Computed values

compound; system; method; remark; most stable defect charge state with the Fermi energy at the amorphous In3GaZn2O8 valence-band edge [e]; stable charge state at the CBM of amorphous In3GaZn2O8 [e]
Cu on In's site near the interface of amorphous HfO2 on amorphous In3GaZn2O8; 0.6 Å into the amorphous In3GaZn2O8 from interface 2, at a site bonded to 6 O; HISS; "one site in one model; shallow levels aren't counted; includes a wider rearrangement of the stack; a broken-symmetry spin state"; 2; -1
Al on In's site near the interface of amorphous Al2O3 on amorphous In3GaZn2O8; 2.3 Å into the amorphous In3GaZn2O8 from interface 1, at a site bonded to 5 O; HSE; "one site in one model; shallow levels aren't counted"; 2; 0.00